DFT results

Within r²SCAN, the BaTiO$_3$(001) surface [C222$_1$, no. 20] is found to have an E$_{surf}$ of 0.90 J m⁻².
Within r²SCAN, the (0001) surface of Zr3Si2C2 [P63/mmc] is found to have an E$_{surf}$ of 1.61 J m⁻².
Within r²SCAN, the AgHF$_2$(213) surface [I4/mcm, no. 140] is found to have an E$_{surf}$ of 0.35 J m⁻².
Within r²SCAN, the (100) surface of Cu6GeMoS8 [F-43m] is found to have an E$_{surf}$ of 0.44 J m⁻².
Within r²SCAN+rVV10, the Li$_3$Al$_5$Te$_8$(1$\bar{1}$0) surface [P1, no. 1] is found to have an E$_{surf}$ of 0.42 J m⁻².
Within r²SCAN, the Sm(CN$_2$)Cl(001) surface [P2$_1$/m, no. 11] is found to have an E$_{surf}$ of 0.36 J m⁻².
the InSn$_4$Bi(10$\bar{1}$) surface [C2/m, no. 12] was studied in RPBE (remark: perhaps lowered by a distortion), where its E$_{surf}$ equals 0.15 J m⁻².
Within r²SCAN, the (010) surface of GaAl3O6 [Pc] is found to have an E$_{surf}$ of 3.14 J m⁻².
A (001)-oriented surface of Ca$_9$Si$_4$O$_{16}$(O$_2$) [P2$_1$, no. 4] was studied in r²SCAN, where its E$_{surf}$ equals 0.95 J m⁻².
Within r²SCAN+rVV10, the (10-3) surface of SrCaSiO4 [P21/c] is found to have an E$_{surf}$ of 1.13 J m⁻².
the Mg$_2$CdS$_3$(112) surface [I4/mmm, no. 139] was studied in r²SCAN, where its E$_{surf}$ equals 0.58 J m⁻².
The (010) surface of Rb9Sc8O16 [Pmm2] was studied in r²SCAN+rVV10, where its E$_{surf}$ equals 0.07 J m⁻².
the anatase HfO$_2$(213) surface [I4$_1$/amd, no. 141] was studied in r²SCAN, where its E$_{surf}$ equals 1.35 J m⁻².
Within r²SCAN, the (11-1) surface of Sn2Nb2O7 [Pc] is found to have an E$_{surf}$ of 0.49 J m⁻².
Within r²SCAN, the (105) surface of Fe2IrAl2 [I4/mmm] is found to have an E$_{surf}$ of 2.11 J m⁻².
the In$_3$SbS$_2$(101) surface [Pmn2$_1$, no. 31] was studied in r²SCAN+rVV10, where its E$_{surf}$ equals 0.44 J m⁻².
the MgZrNi$_4$(311) surface [F$\bar{4}$3m, no. 216] (without spin polarization) was studied in r²SCAN, where its E$_{surf}$ equals 2.14 J m⁻².
Within r²SCAN, the ZrSi(110) surface [I4$_1$/amd, no. 141] is found to have an E$_{surf}$ of 1.63 J m⁻².
the Zn$_2$ScSbO$_6$(2$\bar{1}$$\bar{1}$6) surface [R3, no. 146] was studied in r²SCAN (remark: may be polar), where its E$_{surf}$ equals 1.51 J m⁻².
the RaNbO$_3$(10$\bar{1}$1) surface [P6$_3$/mmc, no. 194] was studied in r²SCAN+rVV10, where its E$_{surf}$ equals 1.20 J m⁻².
Within LDA, the (10-12) surface of HgSc2Hf2N3 [P63/mmc] is found to have an E$_{surf}$ of 1.96 J m⁻².
the YBi$_{22}$MoAs$_8$Te$_{24}$(20$\bar{1}$) surface [Cm, no. 8] was studied in r²SCAN+rVV10 (remark: may be polar), where its E$_{surf}$ equals 0.38 J m⁻².
the LiLuHf$_4$Zr$_{15}$O$_{39}$(011) surface [P1, no. 1] was studied in r²SCAN (remark: may be polar), where its E$_{surf}$ equals 1.30 J m⁻².
Within r²SCAN, the (11-20) surface of Ge3Te2O12 [R-3] is found to have an E$_{surf}$ of 1.15 J m⁻².
Within r²SCAN, the YTh$_2$(11$\bar{2}$2) surface [P6/mmm, no. 191] is found to have an E$_{surf}$ of 1.23 J m⁻².
the Pt$_5$Al$_3$(111) surface [Cmmm, no. 65] was studied in r²SCAN, where its E$_{surf}$ equals 1.81 J m⁻².
the pyrochlore Lu$_2$Sn$_2$O$_7$(331) surface was studied in r²SCAN+U (remark: may be polar), where its E$_{surf}$ equals 1.52 J m⁻².
Within r²SCAN+rVV10, the Sb(SeO$_3$)F$_3$(0001) surface [R$\bar{3}$m, no. 166] is found to have an E$_{surf}$ of 0.08 J m⁻².
the MgPt$_2$Sn$_3$(212) surface [P4$_2$/mcm, no. 132] was studied in r²SCAN, where its E$_{surf}$ equals 0.83 J m⁻².
the MgHfAs$_2$(011) surface [Pnnm, no. 58] was studied in r²SCAN, where its E$_{surf}$ equals 1.04 J m⁻².
the LuCu$_2$O$_4$(101) surface [I4$_1$/a, no. 88] was studied in r²SCAN+U+rVV10 (remark: may be polar), where its E$_{surf}$ equals 1.84 J m⁻².
The (011) surface of TiBeSi [Pnma] was studied in r²SCAN, where its E$_{surf}$ equals 2.17 J m⁻².